Computed values

| Compound | System | Functional | Remark | Log10 of the uptake rate on oxidised Mo over that on SiO2 (150 °C) | Log10 of the uptake rate on oxidised Mo over that on SiO2 (250 °C) | Log10 of the uptake rate on oxidised Mo over that on SiO2 (350 °C) |
|---|---|---|---|---|---|---|
| native molybdenum oxide, modeled as amorphous MoO3 with 4.1 OH groups per nm², compared with amorphous SiO2 with 4.1 OH groups per nm² | initial uptake of HfCl4 after the inhibitor butylphosphonic acid (100 Pa; a full layer wherever it stays), at 10 Pa precursor | transition-state theory on HSE06-D3(BJ)//r²SCAN+rVV10 (no better than guessing on published processes) | r2SCAN+rVV10 missed its lab check on sticking probabilities; first steps on ideal surfaces, not a film's selectivity; one patch of a glass that a learned potential made; the slab has a lower form; this approach missed its lab check on selectivity; uptake on SiO2 may be too high; uptake on oxidised Mo is rough | 0.0 | 0.0 | 0.0 |